DFT results

rock-salt nickelous oxide
functional: DFT (PBE)
remark: doubtful
bulk modulus: 208 GPa
experiment: bulk modulus = 199 GPa (halite, static compression)

FeNi3S8 [R-3]
functional: PET-OMat-S (machine-learned potential)
bulk modulus: 110 GPa

Cs2BiSbO4 [C2], C2 order with 33% unlike pairs
functional: MACE-MPA-0+D3(BJ) (machine-learned potential)
bulk modulus: 24 GPa

Mg3STe2 [P-3m1]
functional: MACE-MPA-0 (machine-learned potential)
bulk modulus: 50 GPa

Ga6P4SbAs [Pm]
functional: GFN1-xTB (tight binding)
bulk modulus: 65 GPa

Fe2Co7Mn [P3m1]
functional: PET-OMat-S (machine-learned potential)
bulk modulus: 79 GPa

InGa6ScN8 [P-42m]
functional: GFN1-xTB (tight binding)
bulk modulus: 101 GPa

beta-Si3N4 [P63/m]
functional: PET-MAD-S 1.6 (machine-learned potential)
bulk modulus: 237 GPa
experiment: bulk modulus = 236 GPa (β)

NaLaPI [P4/mmm], same cell size and shape as NaLaAsI
functional: DFT (PBE)
bulk modulus: 34 GPa

Mn5HgTe6 [P3m1]
functional: MACE-MPA-0 (machine-learned potential)
bulk modulus: 40 GPa

PtCu3Sn4 [P2/m]
functional: PET-OMAD-S (machine-learned potential)
bulk modulus: 95 GPa

Ti3CN2 [P-3m1]
functional: MACE-MPA-0 (machine-learned potential)
bulk modulus: 274 GPa

MgCoO2 [Pmn21]
functional: MACE-MPA-0 (machine-learned potential)
remark: not the ground state
bulk modulus: 109 GPa

K2CdZnAs2 [P-6m2]
functional: WC
remark: doubtful: the cell is unstable against strain in DFT
bulk modulus: 31 GPa

Mg6SeTe5 [P-3m1]
functional: PET-MAD-S 1.6 (machine-learned potential)
bulk modulus: 48 GPa

In4Ga3AlN8 [P3m1]
functional: MACE-MPA-0 (machine-learned potential)
bulk modulus: 126 GPa

TiMoCo4 [F-43m]
functional: MACE-MPA-0 (machine-learned potential)
bulk modulus: 175 GPa

Ga2SeS [P-6m2]
functional: PET-OMat-S+D3(BJ) (machine-learned potential)
bulk modulus: 33 GPa

Al2TeSe [R3m]
functional: PBE+D3(BJ)
bulk modulus: 28 GPa

zinc-blende GaP [F-43m]
functional: vdW-DF-cx
bulk modulus: 83 GPa
experiment: bulk modulus = 88.7 GPa (zincblende)

MnCo3PbSi3 [R3]
functional: MACE-MPA-0 (machine-learned potential)
bulk modulus: 114 GPa

Na6SbBi [P-6m2]
functional: DFT (LDA)
bulk modulus: 22 GPa

MoFeCo3Cu3 [P-4m2]
functional: MACE-MPA-0 (machine-learned potential)
bulk modulus: 170 GPa

In5P3Bi2 [I-4m2]
functional: DFT (PBEsol)
bulk modulus: 51 GPa